## Hg₄NbCl₆ (space group P3̄1m, no. 162)
r2SCAN+rVV10 results
energy width ΔE of the transparent range above the lowest plasmon resonance: 0.00 eV
width of the hyperbolic energy window: 1.85 eV
CIELAB chroma: 29
CIE L*: 64
colour coordinate a*: 26
CIE b*: 12

## IrPt3Al3Si (space group R3), no spin
DFT-r2SCAN results
density: 12.94 g cm⁻³
energy of cohesion: 5.89 eV per atom
DOS at EF: 0.097 per eV per atom

## Bi₂SnSe₄ (space group R3m, no. 160)
r2SCAN with spin-orbit coupling results
Eg (r2SCAN+SOC): 0.14 eV
topologically nontrivial band gap (r2SCAN): 0.14 eV

## Cu₂PSe₄ (space group I4̄2m, no. 121)
isotropic Eliashberg theory in PBEsol results
isotropic Eliashberg Tc: 2.6 K

## PbBiInS₃ (space group P3m1, no. 156)
r2SCAN+rVV10 results
net magnetization: 0.00 μB per atom

## Mg₂OsH₆ (space group R3̄, no. 148)
DFT-r2SCAN results
density: 5.54 g cm⁻³
energy of cohesion: 3.24 eV per atom

## Cs₂LiPS₄ (space group Imm2, no. 44)
DFT-r2SCAN results
formation enthalpy: -1.20 eV per atom

## Tl₂Cu₂HfTe₄ (space group C222, no. 21)
r2SCAN+rVV10, from the elastic constants results
compressional wave speed in the polycrystal: 2.57 km/s
polycrystalline transverse sound velocity: 1.33 km/s
Debye temperature θD calculated from elastic constants: 143 K